Calculated properties

TiNiRuZn (Pmmm)
functional: r2SCAN
principal EFG component V_zz at the Zn site: -3.00 ×10²¹ V/m²
asymmetry parameter η of the Zn EFG tensor: 0.57
Zn quadrupolar coupling magnitude: 8.86 MHz
Zn NQR frequency ν_NQR (highest line): 2.52 MHz

CsTl2U3Se8 (Cm)
functional: r2SCAN+rVV10
minimum uranium–selenium bond distance d_min: 2.77 Å
minimum thallium–selenium bond distance d_min: 3.00 Å
minimum cesium–selenium bond distance d_min: 3.43 Å

CuMnTe₄ (P2₁/c)
functional: r2SCAN+rVV10
plasma frequency: 2.48 eV
rms electron group velocity at E_F: 4.25 ×10⁵ m/s
λ × ρ_0: 36.1 ×10⁻¹⁶ Ω m²
lowest Drude plasma frequency: 2.29 eV
maximum Drude plasma frequency: 2.58 eV
resistivity–mean free path product along the best axis: 33.8 ×10⁻¹⁶ Ω m²

Cu₆ZnAl₅ (Immm)
functional: r2SCAN
theoretical band gap E_g: 0.00 eV